Computed values

At the r2SCAN ΔSCF on r2SCAN+rVV10 geometries level, a Si atom (in SiH3; bonded to 3 H, and to Si and Ti of the surface) of reacted Si2H6 (split into 2 × SiH3 (on Si and Ti)) on TiSi₂(001) (Strukturbericht C54, clean surface) (adsorption density 0.64 nm⁻²) (remark: its lab check passed, but had no case like this; the thin slab distorts; the surface is metastable, as it has a lower form; other products may be lower) shows an EB(Si 2p3/2) (EF = 0, calibrated to one experimental line) of 100.06 eV, a XPS chemical shift of Si 2p3/2 from the substrate component of 1.08 eV, an initial-state term of ΔEB(Si 2p3/2) relative to the substrate line of 0.48 eV and a final-state relaxation term in BE(Si 2p3/2) − BE(substrate Si 2p3/2) of 0.60 eV.
According to PBEsol ΔSCF on r2SCAN+rVV10 geometries, a Si atom (in C2H6Si; bonded to 2 C, and to 2 Ru of the surface) of reacted SiHMe3 (split into C2H6Si (on Ru), H (on Ru) and CH3 (on Ru)) on bare RuAl (110) substrate (adsorption density 1.00 nm⁻²) (remark: its lab check passed, but had no case like this; other products may be lower) has an EB(Si 2p3/2) (EF = 0, calibrated to one experimental line) of 99.46 eV.